formula & system & method & remark & smallest bonded Si–O distance [Å] & maximum Si–O bond length [Å] \\
\hline
amorphous SiO2 with 4.1 F per nm² & surface Si atom (bonded to 4 O; 2.1 Å below the surface's top heavy atom; one of 2 alike) & r²SCAN+rVV10 & one small patch, and a learned potential made the glass; the surface is metastable, as it has a lower form & 1.61 & 1.63 \\